DFT results

With r2SCAN, we obtain for PdCoO2/InAs (110) an interfacial energy σ of -1.27 J m⁻².
With r2SCAN, we obtain for VGe2/Si (111) an interfacial energy σ of 0.918 J m⁻².